orthorhombic FeMg3Si2O8 [Pmc2_1, #26]; r2SCAN+U; rms displacement u_rms of Si along [100] at T = 298 K 0.063 angstrom; u_rms(Si) along b at 298 K 0.053 angstrom; root-mean-square displacement of silicon along the c axis at 298 K 0.064 angstrom; rms displacement u_rms of O along [100] at T = 298 K 0.074 angstrom; u_rms(O) along b at 298 K 0.068 angstrom; root-mean-square displacement of oxygen along the c axis at 298 K 0.077 angstrom